formula; symmetry; functional; atomic volume [Å³ per atom]
cubic SrB6; Pm-3m; SevenNet-0+D3(BJ) (machine-learned potential); 10.3